Computed values

According to r2SCAN, a Ga atom (bonded to 5 O; 3.53 Å from the defect) at interstitial H (charge -1; as H on metal; nearest metals Zn at 1.6 Å, In at 2.1 Å, Zn at 2.8 Å, In at 3.0 Å and Ga at 3.3 Å) in InGaZnO₄ (amorphous) (remark: such values missed their lab check; a learned potential made the glass; usually not the lowest form at this charge) has a nuclear quadrupole coupling constant C_Q of ⁷¹Ga of 11.8 MHz and a quadrupolar asymmetry of 0.47.